We ran r²SCAN-D4//ωB97X-D3(BJ) on the gas-phase dissociative electron attachment e⁻ + GaMe2(iPr) → GaMe2 + iPr⁻ (remark: not checked against measurements) and found that its Eth (thermochemical, 0 K) is 2.95 eV.

We ran PBE0-D3(BJ)//ωB97X-D3(BJ) on the gas-phase dissociative electron attachment e⁻ + Ge(OH)(acac) → Ge(OH) + acac⁻ (acac: acetylacetonato) (remark: not checked against measurements) and found that its Eth (thermochemical, 0 K) is 1.31 eV.

We ran ωB97M-V//ωB97X-D3(BJ) on the gas-phase ion-pair formation e⁻ + Ru(acac)2(CO) → Ru(acac)(CO)⁺ + acac⁻ + e⁻ (acac: acetylacetonato) (remark: not checked against measurements) and found that its Eth (thermochemical, 0 K) is 8.11 eV.

We ran B2GP-PLYP-D3(BJ)//ωB97X-D3(BJ) on the gas-phase dissociative ionization e⁻ + H2SO4 → HOSO3 + H⁺ + 2 e⁻ (parent molecule: sulfuric acid) (remark: not checked against measurements) and found that its Eth (thermochemical, 0 K) is 18.17 eV.

When the gas-phase ion-pair formation e⁻ + AlMeI → AlI⁺ + CH3⁻ + e⁻ is calculated with B2GP-PLYP-D3(BJ)//ωB97X-D3(BJ) (remark: not checked against measurements), the Eth (thermochemical, 0 K) is 10.16 eV.

We ran r²SCAN-D4//ωB97X-D3(BJ) on the gas-phase dissociative electron attachment e⁻ + Sn(OtBu) → Sn + OtBu⁻ (remark: not checked against measurements; an atom's spin-orbit lowering may be too small) and found that its Eth (thermochemical, 0 K) is 1.46 eV.

We ran ωB97M-V//ωB97X-D3(BJ) on dissociative electron ionisation of isolated NiCl2(OH2) (products: NiCl2, H2O⁺, 2 e⁻) (remark: not checked against measurements) and found that its Eth (thermochemical, 0 K) is 13.24 eV.

We ran PBE0-D3(BJ)//ωB97X-D3(BJ) on the gas-phase dissociative electron attachment e⁻ + GeHMeCl2 → GeMeCl2 + H⁻ (remark: not checked against measurements) and found that its Eth (thermochemical, 0 K) is 2.68 eV.

We ran r²SCAN-D4//ωB97X-D3(BJ) on the gas-phase dissociative electron attachment e⁻ + GeMeBr → GeMe + Br⁻ (remark: not checked against measurements) and found that its Eth (thermochemical, 0 K) is 0.32 eV.

We ran r²SCAN-D4//ωB97X-D3(BJ) on the gas-phase dissociative ionization e⁻ + CFClBr → CClBr + F⁺ + 2 e⁻ (remark: not checked against measurements) and found that its Eth (thermochemical, 0 K) is 21.93 eV.

We ran CCSD(T)//ωB97X-D3(BJ) on the gas-phase electron-impact dissociative ionization e + MoCl3 → MoCl2⁺ + Cl + 2e (remark: not checked against measurements) and found that its Eth (thermochemical, 0 K) is 12.55 eV.

When the gas-phase dissociative ionization e⁻ + WO2(NMe2)2 → WO2(NMe2)⁺ + NMe2 + 2 e⁻ is calculated with r²SCAN-D4//ωB97X-D3(BJ) (remark: not checked against measurements), the Eth (thermochemical, 0 K) is 11.73 eV.

We ran B2GP-PLYP-D3(BJ)//ωB97X-D3(BJ) on the gas-phase dissociative electron attachment e⁻ + HtBu-amd → (CH3)2CNC(CH3)NHC(CH3)3 + CH3⁻ (parent molecule: N,N'-di-tert-butylacetamidine) (remark: not checked against measurements) and found that its Eth (thermochemical, 0 K) is 3.15 eV.

When the gas-phase dissociative electron attachment e⁻ + Nb(NtBu)H → NbH + NtBu⁻ is calculated with PBE0-D3(BJ)//ωB97X-D3(BJ) (remark: not checked against measurements), the Eth (thermochemical, 0 K) is 5.03 eV.

When the gas-phase dissociative ionization e⁻ + Ru(EtCp)Et(CO) → RuEt(CO)⁺ (rearranged) + EtCp + 2 e⁻ is calculated with r²SCAN-D4//ωB97X-D3(BJ) (remark: not checked against measurements; a ground state's spin is unsure), the Eth (thermochemical, 0 K) is 10.90 eV.

When the O-loss channel forming Mo(O)H⁻ in DEA to gaseous MoO2H is calculated with B2GP-PLYP-D3(BJ)//ωB97X-D3(BJ) (remark: not checked against measurements; a ground state's spin is unsure), the Eth (thermochemical, 0 K) is 5.66 eV.